Q: What does rigid-ion Morse (force field) give for ordered Mg0.5Zn0.5O (R3m) (ε_biax = +1% in the (0001) plane)?
A: The V/N is 12.0 Å^3/atom.

Task: estimate the r2SCAN result for ThP2 (thorium phosphide) (P4/nmm).
Answer: V/N 22.1 Å^3/atom

Q: What does LDA give for VTaNbC3 (I4mm)?
A: The V/N is 10.2 Å^3/atom.

Task: estimate the revPBE result for KBiHf2O6 (Amm2).
Answer: V/N 14.7 Å^3/atom